When BaNiTe₂O₈ in R3̄ (parallel spins) is calculated with hybrid DFT (HSE06) (remark: doubtful), the calculated band gap E_g is 2.4 eV.